- Ag1 Cs3 O2 (space group Ibam, #72): GGA-PBEsol mean electron effective mass 0.71 m_e
- Ca1 O2 Zn1 (space group Pnma, #62): r²SCAN mean electron effective mass 0.36 m_e
- N1 O2 Ti1 Y1 (space group I212121, #24): GGA-PBEsol mean electron effective mass 0.75 m_e
- As1 Br2 Ca4 P1 (space group P2/m, #10): r²SCAN+SOC (remark: doubtful) mean electron effective mass 0.47 m_e